First-principles data

Task: estimate the vdW-DF result for Li4GeS3O (Cmc21).
Answer: electron effective mass 1.00 mₑ

Q: What does HSE06@PBE give for the neutral O vacancy (next to 2 Zr) in hafnium zirconate (P-4m2) (48-atom supercell)?
A: The computed largest E$_{g}$ near the Fermi energy is 3.608 eV and the computed electronic gap between occupied and empty levels is 2.095 eV.

Q: What does PBE give for the indium aluminum nitride In$_{2}$AlN$_{3}$ (Imm2)?
A: The computed VBM–CBM gap is 0.56 eV.

Task: estimate the PBEsol result for Ga substituting for Ge (site 1 of 3) in Ge3Si3N8 (Cc) (1 in 6).
Answer: computed largest E$_{g}$ near the Fermi energy 3.204 eV and computed electronic gap between occupied and empty levels 0.000 eV

Task: estimate the r2SCAN result for a (100)-oriented surface of mercury magnesium telluride HgMg$_{4}$Te$_{5}$ (I-4) (slab thickness = 5.1 Å).
Answer: average nearest-neighbour interatomic distance 2.703 Å, height difference between the highest and lowest nuclei in the film 4.271 Å and minimum atomic pair distance r$_{min}$ 2.640 Å

Q: What does HSE06@PBE give for an isolated sheet of claudetite (diarsenic trioxide) (P2$_{1}$/c) (1L)?
A: The computed VBM–CBM gap is 5.43 eV.
Experimentally, bulk As2O3 (monoclinic, P21/c) has a band gap of 4.0 eV.

Q: What does rev-vdW-DF2 give for an isolated sheet of AlB$_{5}$N$_{6}$ (Cm) (1L)?
A: The computed VBM–CBM gap is 3.23 eV.

Task: estimate the PBE result for a (11-20)-oriented surface of yttrium lutetium oxide YLuO$_{3}$ (P-3m1) (slab thickness = 3.6 Å).
Answer: EA 1.99 eV

Q: What does PBEsol give for SnGeO$_{4}$ (F222)?
A: The theoretical density is 5.804 g/cc, the average nearest-neighbour interatomic distance is 1.925 Å, the mean bond length at the Sn site for 6-fold coordination is 2.042 Å and the mean bond length at the Ge site for 6-fold coordination is 1.934 Å.

Q: What does LDA give for C substituting for N (site 2 of 4) in Si2GeN4 (P21/m) (1 in 16) (remark: doubtful)?
A: The net spin magnetic moment per cell is 1 μ_B.

Task: estimate the PBE result for the lanthanum nickel silicide LaNiSi$_{2}$ (Cmcm).
Answer: computed VBM–CBM gap 0.00 eV

Q: What does PBEsol give for a neutral Al-on-Ru antisite in B2 RuAl (Pm-3m) (32-atom cell, Al-rich)?
A: The formation energy is -1.01 eV.

Q: What does PBEsol give for a Ti substitutional on In in indium gallium nitride InGa$_{2}$N$_{3}$ (P6$_{3}$mc) (1 out of 6)?
A: The a-axis length is 3.279 Å, the cell length c is 16.20 Å, the average nearest-neighbor distance at the 4-coordinate dopant site is 1.926 Å and the change in average atomic volume is -0.831 %.

Q: What does r2SCAN+rVV10 give for the tungsten molybdenum selenide WMoSe$_{4}$ (Pmmn) (remark: doubtful: it includes the strain energy of another functional's geometry)?
A: The E$_{form}$ is -0.67 eV/atom.

Task: estimate the PBE result for Au$_{2}$PTe$_{3}$I$_{2}$ (Pm) (with -1% equibiaxial strain parallel to (001) in the ordered crystal's frame).
Answer: average DOS within approximately ±0.4 eV of the Fermi level 0.330 states/eV per atom

Task: estimate the PBE result for Ru2O3 (C2/c).
Answer: a-axis length 8.343 Å, b 5.298 Å, cell length c 5.443 Å and angle between the a and c axes of the conventional cell 118.0 °